| Crystal | Symmetry | Case | Theory | Remark | Result |
|---|---|---|---|---|---|
| BaZrAl4SiGe3 | Pm | - | vdW-DF-C09 | doubtful: the k-mesh, or the interpolation on it, may be too coarse | density of states N(E) averaged over approximately EF ± 0.4 eV 0.372 states/eV per atom |
| ZrWN2 | P-6m2, #187 | - | PBE | - | density of states N(E) averaged over approximately EF ± 0.4 eV 0.371 states/eV per atom |
| L11 PtCu | R-3m, #166 | neutral Pt-on-Cu antisite defect, 32-atom cell | PBE | - | density of states N(E) averaged over approximately EF ± 0.4 eV 0.596 states/eV per atom |
| Bi3Se4 | R-3m, #166 | neutral Bi-on-Se antisite defect (3-fold site), 28-atom cell | PBE+D3(BJ) | - | density of states N(E) averaged over approximately EF ± 0.4 eV 0.278 states/eV per atom |
| SnSi2 | C2/m | As substituting for Sn (next to 1 Si and 3 Sn), 12.5% As | PBE | - | density of states N(E) averaged over approximately EF ± 0.4 eV 0.183 states/eV per atom |
| PdIrCo3 | P2/m, #10 | - | RPBE | - | density of states N(E) averaged over approximately EF ± 0.4 eV 1.116 states/eV per atom; spin polarisation of the electronic states near the Fermi level -47.23 %; maximum local spin moment 1.935 μB |
| TaTi2Si3C6 | P3m1, #156 | - | LDA | doubtful | density of states N(E) averaged over approximately EF ± 0.4 eV 0.184 states/eV per atom |
| ruthenium dioxide (RuO2) | P42/mnm, #136 | neutral C at an interstitial site, 24-atom cell | PBEsol | - | density of states N(E) averaged over approximately EF ± 0.4 eV 0.569 states/eV per atom |
| Ti2V2GeSi7 | C2 | - | r2SCAN | - | density of states N(E) averaged over approximately EF ± 0.4 eV 0.346 states/eV per atom |
| HfTa2C3 | P-3m1, #164 | neutral Ta-on-Hf antisite defect, 24-atom cell | LDA | - | density of states N(E) averaged over approximately EF ± 0.4 eV 0.295 states/eV per atom |
| Au3Sb4Sn2 | P-3m1, #164 | Ga substituting for Sb (site 2 of 2), 25% Ga | PBEsol | - | density of states N(E) averaged over approximately EF ± 0.4 eV 0.380 states/eV per atom |
| CoNi2B3 | Amm2, #38 | neutral vacancy on the B sublattice (site 3 of 4), 36-atom cell | r2SCAN | - | density of states N(E) averaged over approximately EF ± 0.4 eV 0.423 states/eV per atom |
| RhCo | P-6m2 | neutral Rh-on-Co antisite, 36-atom cell | PBE | - | density of states N(E) averaged over approximately EF ± 0.4 eV 1.233 states/eV per atom; spin polarisation of the electronic states near the Fermi level -13.47 %; total spin moment ms of the cell 42.41 μB; maximum local spin moment 2.004 μB |
| ZrMoS3Te | P3m1, #156 | neutral S interstitial, 24-atom cell | LDA | doubtful: the average over energy may be far from the value at the Fermi level itself, and can even change the other way | density of states N(E) averaged over approximately EF ± 0.4 eV 0.417 states/eV per atom |
| ScZn3 | P63/mmc, #194 | Hf substituting for Sc, 16.7% Hf | AM05 | - | density of states N(E) averaged over approximately EF ± 0.4 eV 0.463 states/eV per atom |
| MgLa2Ni2 | P4/mbm | neutral Ni vacancy, 30-atom cell | PBEsol | - | density of states N(E) averaged over approximately EF ± 0.4 eV 0.758 states/eV per atom |
| TaWMo2P4 | Cm | neutral P vacancy (next to 3 Mo, 1 Ta and 2 W), 24-atom cell | PBE | - | density of states N(E) averaged over approximately EF ± 0.4 eV 0.537 states/eV per atom |
| Ti2AlC MAX phase | P63/mmc, #194 | - | r2SCAN | - | density of states N(E) averaged over approximately EF ± 0.4 eV 0.364 states/eV per atom |
| YAg4In | F-43m, #216 | neutral Ag-on-Y antisite defect, 24-atom cell | LDA | - | density of states N(E) averaged over approximately EF ± 0.4 eV 0.332 states/eV per atom |
| NiPd2Sb4 | Cm, #8 | - | WC | - | density of states N(E) averaged over approximately EF ± 0.4 eV 0.487 states/eV per atom; energy of mixing ΔE_mix (reference states: Ni3Sb4 and Pd3Sb4, both in space group C2/m) 16.64 meV/atom |
| Pt3Ag2 | C2/m, #12 | - | PBEsol | - | density of states N(E) averaged over approximately EF ± 0.4 eV 0.882 states/eV per atom |
| cupric oxide (CuO) | P42/mmc, #131 | Cl substituting for O, 1 in 16 | LDA | - | density of states N(E) averaged over approximately EF ± 0.4 eV 0.565 states/eV per atom |
| SnGe2 | P-3m1, #164 | P substituting for Ge (next to 4 Ge), 1 in 16 | PBEsol | - | density of states N(E) averaged over approximately EF ± 0.4 eV 0.152 states/eV per atom |
| Hf4CN3 | Pm-3m, #221 | - | LDA | - | density of states N(E) averaged over approximately EF ± 0.4 eV 0.249 states/eV per atom; G_Hill 193.5 GPa; E_VRH 477.8 GPa; energy of mixing ΔE_mix (reference states: HfC and HfN, both in space group Fm-3m) -43.42 meV/atom; Poisson's ratio νH in the Hill approximation 0.234; longitudinal sound speed in the polycrystalline material 6.299 km/s |
| NbWSSe3 | Pmm2 | V substituting for Nb (next to 4 S and 2 Se), 1 in 4 | optB88-vdW | doubtful: the cells may differ in a second way, such as a distortion that only some of them made, so their differences needn't come from the stated change | density of states N(E) averaged over approximately EF ± 0.4 eV 0.417 states/eV per atom |
| InBP2 | R3m, #160 | neutral P-on-B antisite defect, 28-atom cell | r²SCAN+D3(BJ) | - | density of states N(E) averaged over approximately EF ± 0.4 eV 0.098 states/eV per atom |
| bismuth oxytelluride (Bi2O2Te) | I4/mmm, #139 | - | PBEsol | - | density of states N(E) averaged over approximately EF ± 0.4 eV 0.057 states/eV per atom |
| ruthenium(III) bromide (RuBr3) | P63/mcm, #193 | neutral vacancy on the Ru sublattice, under +1.2% of biaxial strain in the (0001) plane, 24-atom cell | PW91 | doubtful | density of states N(E) averaged over approximately EF ± 0.4 eV 0.858 states/eV per atom |
| PtPdGe2 | Pmn21, #31 | neutral vacancy on the Pd sublattice, 32-atom cell | PBE | - | density of states N(E) averaged over approximately EF ± 0.4 eV 0.316 states/eV per atom |
| antiperovskite Gd3AlC | - | - | LAK | - | density of states N(E) averaged over approximately EF ± 0.4 eV 0.359 states/eV per atom; spin polarisation of the electronic states near the Fermi level -15.72 %; maximum local spin moment 6.771 μB |
| neodymium hexaboride (NdB6) | Pm-3m, #221 | neutral vacancy on the Nd sublattice, 28-atom cell | PBEsol | doubtful | density of states N(E) averaged over approximately EF ± 0.4 eV 0.725 states/eV per atom |
| VW2N3 | P-6m2 | - | PBE | - | density of states N(E) averaged over approximately EF ± 0.4 eV 0.475 states/eV per atom |